DFT results

When In (indium) (Cmcm) is calculated with r2SCAN+rVV10, the net moment is 0.00 μB per atom.
When MgBe3Te4 (P-4m2) is calculated with r2SCAN+rVV10, the net moment is 0.00 μB per atom.
When RbBaHf6N9 (Imm2) is calculated with r²SCAN, the net moment is 0.00 μB per atom.
We ran r2SCAN+rVV10 on Sr$_{2}$Ba$_{2}$SiTe$_{2}$ (I2$_{1}$2$_{1}$2$_{1}$) and found that its net moment is 0.00 μB per atom.
We ran r²SCAN on Nb$_{10}$Ta$_{6}$Ti$_{2}$LiC$_{15}$S$_{6}$ (P31m) and found that its net moment is 0.00 μB per atom.
When Bi$_{2}$O$_{2}$Te (bismuth oxytelluride) (I4/mmm) is calculated with HSE, the net moment is 0.00 μB per atom.
When ordered In$_{0.75}$Al$_{0.25}$As (P$\bar{4}$3m) is calculated with r2SCAN+rVV10, the net moment is 0.00 μB per atom.
When BiPt$_{2}$Y$_{2}$Pr$_{2}$Ca (I$\bar{4}$2m) is calculated with r²SCAN (remark: 4f moments left out), the net moment is 0.03 μB per atom.
We ran r2SCAN+rVV10 on NaSbN$_{2}$ (I$\bar{4}$2d) and found that its net moment is 0.00 μB per atom.
We ran r2SCAN+U on CoMnO2 (Pna21) and found that its net moment is 0.50 μB per atom.
When TlSiTe$_{2}$ (P$\bar{4}$2$_{1}$c) is calculated with r2SCAN+rVV10, the net moment is 0.00 μB per atom.
When Na15CuMo8O32 (R-3m) is calculated with r²SCAN, the net moment is 0.00 μB per atom.
We ran r2SCAN+rVV10 on Li$_{4}$Ge (I4/m) and found that its net moment is 0.00 μB per atom.
When NiCo2Ta3Te6 (P31m) is calculated with r2SCAN+rVV10 (remark: the magnetic order is undecided), the net moment is 0.00 μB per atom.
When CoMo$_{2}$As$_{3}$ (P2$_{1}$/m) is calculated with r²SCAN, the net moment is 0.00 μB per atom.
When ZrSc$_{2}$Y$_{2}$GdO$_{12}$ (Cm) is calculated with r²SCAN (remark: the magnetic order is undecided), the net moment is 0.39 μB per atom.
When CsLi2I3 (Cmcm) is calculated with r²SCAN, the net moment is 0.00 μB per atom.
We ran r2SCAN+rVV10 on Li$_{3}$I$_{2}$Br (Cmc2$_{1}$) and found that its net moment is 0.00 μB per atom.
We ran r2SCAN+rVV10 on Cs2Mo6Se3S3 (P-3) and found that its net moment is 0.00 μB per atom.
When zinc blende potassium chloride is calculated with r2SCAN+rVV10, the net moment is 0.00 μB per atom.
When HgPd$_{8}$Ba$_{3}$ (R3m) is calculated with r²SCAN, the net moment is 0.00 μB per atom.
When Th$_{8}$GdPb$_{6}$NaCl$_{48}$ (P$\bar{3}$) is calculated with r2SCAN+rVV10 (remark: the magnetic order is undecided), the net moment is 0.11 μB per atom.
When Sn$_{2}$LiNaN$_{2}$ (Cm) is calculated with r2SCAN+rVV10, the net moment is 0.00 μB per atom.
When Si39C41 (I-4) is calculated with r²SCAN, the net moment is 0.00 μB per atom.